Simulation summary

1. rhombohedral Sn2HfS6 in R-3, freestanding sheet, 1-layer slab: DFT-PBE CBM depth below vacuum 5.85 eV
2. 1T-tin diselenide, freestanding sheet, 3-layer-thick film: DFT (LDA) CBM depth below vacuum 5.58 eV; vs measured: SnSe2 (P-3m1): electron affinity = 5.18 eV (n-type)
3. cubic Ag2O in Pn-3m, (111) surface, 10.9 Å film: DFT-HSE06 CBM depth below vacuum 4.30 eV
4. wurtzite magnesium oxide in P63mc, (11-20) slab, 5.0 Å thin film: HSE06@PBE CBM depth below vacuum 2.35 eV; vs measured: MgO (Fm-3m): electron affinity = 1 eV
5. zincblende cadmium selenide, (110) slab, 11.0 Å thin film: HSE06@PBE CBM depth below vacuum 4.33 eV; vs measured: CdSe (hexagonal, P63mc): electron affinity = 4.95 eV
6. LiSbO3 in R-3, (11-20) surface, 5.2 Å film: r2SCAN+D3(BJ) CBM depth below vacuum 4.70 eV
7. orthorhombic ordered Ge0.5Si0.5O2 in C2221, (110) slab, 10.1 Å thin film: HSE06@PBE CBM depth below vacuum 4.07 eV
8. rhombohedral HgZnSTe in R3m, (11-20) slab, 6.5 Å thin film: PBE+D3 CBM depth below vacuum 3.90 eV
9. 3R-MoSe2 in R3m, sheet, 2 layers: optB88-vdW CBM depth below vacuum 4.09 eV
10. BiInSe3 in C2/m, sheet, 2 layers: optB88-vdW CBM depth below vacuum 5.40 eV
11. WSSe, neutral V(Se) (site 3 of 3) in a sheet, 27-atom simulation cell: HSE06@PBE (remark: doubtful) CBM depth below vacuum 4.02 eV
12. tetragonal YCaAsS in P4/mmm, (110) slab, 11.4 Å thin film: revPBE CBM depth below vacuum 3.52 eV
13. KGdO2 in R-3m, (11-20) surface, 5.2 Å film: DFT-PBEsol CBM depth below vacuum 1.62 eV
14. SnSi2 in I-4m2, (100) surface, 4.1 Å film, hydrogen-capped: DFT (LDA) CBM depth below vacuum 3.63 eV
15. cubic strontium fluoride in Fm-3m, (311) slab, 8.8 Å thin film: DFT (LDA) CBM depth below vacuum 1.73 eV
16. NiWO4 in P2/c, (001) surface, 4.9 Å film: DFT-PBEsol (remark: not the ground state) CBM depth below vacuum 6.33 eV
17. tetragonal LaSi2TaO8 in I-4m2, (100) slab, 6.9 Å thin film: DFT-PBE CBM depth below vacuum 4.08 eV
18. 3C-SiC in F-43m, (110) surface, 9.2 Å film, hydrogen-capped: optB88-vdW CBM depth below vacuum 3.13 eV
19. monoclinic Ge2BiSbTe5 in Cm, (010) slab, 6.2 Å thin film: DFT-r2SCAN CBM depth below vacuum 3.76 eV
20. Sc2Ge2S5 in P-3m1, sheet, 2 layers: rev-vdW-DF2 CBM depth below vacuum 5.19 eV
21. rocksalt scandium nitride in Fm-3m, (110) slab, 8.0 Å thin film: DFT-r2SCAN CBM depth below vacuum 3.05 eV
22. tetragonal Al3As2Sb in I-4m2, (100) slab, 4.2 Å thin film: DFT-PBEsol CBM depth below vacuum 3.67 eV
23. antifluorite K2PtCl6 in Fm-3m, (110) surface, 6.9 Å film: PBE0@PBE CBM depth below vacuum 4.22 eV
24. stishovite (silica) in P42/mnm, (001) slab, 5.4 Å thin film: HSE06@PBE CBM depth below vacuum 3.20 eV; vs measured: SiO2 (phase not stated): electron affinity = 0.9 eV